Calculated properties

Na2LiSbSe4 [I-4] by mBJ => median photon energy of the optical transitions 5.661 eV
tetragonal TeO3 [P-42_1c] by rev-vdW-DF2 => E_onset (α = 10 μm⁻¹) 1.334 eV, spectral reflectance at 589 nm 23.55 %, n at 589 nm 2.549, imaginary part of the refractive index at 589 nm 0.862, n at 193 nm 2.276, imaginary part of the refractive index at 193 nm 0.961
tetragonal Na2AlH5 [P4/mmm], (110) in-plane biaxial strain of +2.4% by PBEsol => conduction-band effective mass 0.43 m_0
triclinic C14H4F6N4 [P-1] by HSE06+D3(BJ) => calculated VBM–CBM gap 3.45 eV
BI3 [P63/m], at 6 GPa by r²SCAN+D3(BJ) => conduction-band effective mass 0.76 m_0
trigonal Sn7Pb7Si2 [P3m1] by r2SCAN => ρ_calc 6.765 g/cm³, average nearest-neighbor distance ⟨dNN⟩ 2.819 Å, lattice constant a 4.635 Å, c-axis lattice parameter 30.84 Å, average nearest-neighbor distance at the 4-coordinate Pb site 2.892 Å
Mg2CuAlSe4 [I-42m] by PET-OMat-S (machine-learned potential) => lowest optical-branch frequency at the BZ center (negative for an imaginary mode) 68.52 cm-1
rhombohedral CdZn6Se7 [R3m], ε_biax = +1.5% in the (0001) plane, all other strains zero by HSE06 => average nearest-neighbor distance ⟨dNN⟩ 2.493 Å, shortest Se–neighbor distance in the first coordination shell 2.476 Å, maximum first-shell Se–neighbour separation r_max 2.664 Å
orthorhombic Pb2SnS3 [Amm2] by mBEEF (remark: doubtful: it includes the strain energy of another functional's geometry) => E_f -0.47 eV/atom
tetragonal FePt3 [I4/mmm], (001) in-plane biaxial strain of +0.75% by r²SCAN+rVV10 => average of the two in-plane principal stresses (tension taken as positive) 2.170 GPa
trigonal MgLaNi2Ga2 [P-3m1], (0001) in-plane biaxial strain of +0.8% by vdW-DF-C09 => N(E) within ~0.2 eV of EF 0.626 states/eV per atom, strain energy per atom 1.438 meV atom⁻¹, average of the two in-plane principal stresses (tension taken as positive) 1.613 GPa
GaTeS [P21/c] by PBEsol => spectral reflectance at 589 nm 37.92 %, n at 589 nm 2.574, imaginary part of the refractive index at 589 nm 1.952, n at 193 nm 1.702, imaginary part of the refractive index at 193 nm 2.372
tetragonal Lu4SbSe3 [I4/mmm] by mBEEF (remark: doubtful: it includes the strain energy of another functional's geometry) => E_f -1.44 eV/atom
monoclinic IrSnTe4 [C2/m], P2/m configuration, 0% heteroatomic pairs by r2SCAN => volume 28.7 A^3/atom
Ga3AlN3Sb [Pm] by r2SCAN => E_f -0.42 eV/atom
orthorhombic AgZn5 [Cmmm] by r2SCAN => E_f 0.02 eV/atom